Computed values

crystal  symmetry  system  experimental value  theory  remark  result
intermetallic U₂Ta  No. 191  -  -  DFT (r2SCAN)  -  density of states within about 0.2 eV of the Fermi level 1.363 states/eV per atom; mean Fermi velocity 2.305 10⁵ m/s
WAlS4  Cmmm  -  -  BEEF-vdW  -  lowest optical phonon at the zone centre (negative if imaginary) -147.7 cm⁻¹
uranium cobalt germanide UCo₂Ge₂  No. 139  +2.4% biaxial strain parallel to (001), zero out-of-plane strain  unstrained UCo2Ge2 (LT, ThCr2Si2 type, I4/mmm): band gap 0 eV (a metal, no gap)  WC  -  calculated band gap 0.00 eV
RbGaTe2  Ama2  -  -  DFT (r2SCAN)  -  volume 43.0 Å³ per atom
Sc2FeZn4Ge2  I4/mmm  -  -  MACE-MPA-0 (machine-learned potential)  -  bulk modulus 92 GPa
intermetallic Nb₃CoBi  No. 11  -  -  DFT (LDA)  doubtful: it includes the strain energy of another functional's geometry  formation energy 0.04 eV per atom
ruthenium germanide Ru₂Ge  No. 194  fixed Co₂Ge cell  -  DFT-PBEsol  -  mean distance to the nearest neighbour 2.338 Å; mean distance from the Ru site to its first shell of neighbours 2.530 Å
sodium nickel oxide NaNiO₂  No. 13  -  NaNiO2 (monoclinic low-temperature form, C2/m): density 4.72 g/cm³  DFT-PBEsol  -  density 4.805 g/cm³; mean distance to the nearest neighbour 1.972 Å; lattice constant a 2.796 Å; lattice constant b 6.242 Å; lattice constant c 5.297 Å; β of the conventional cell 121.8 °